Computed values

BaSr2Ge3O9 in P4/mmm, tetragonal (ε_biax = +4.5% in the (110) plane, all other strains zero) was studied in DFT-r2SCAN, where its density of states N(E) averaged over approximately EF ± 0.4 eV equals 0.206 states/eV per atom, its E_strained − E_unstrained equals 55.96 meV/atom and its mean in-plane stress (negative in compression) equals 16.05 GPa. RuCo4Si10 in Immm, orthorhombic (-1.5% isotropic strain within the (001) plane) was studied in DFT-r2SCAN, where its density of states N(E) averaged over approximately EF ± 0.4 eV equals 0.384 states/eV per atom.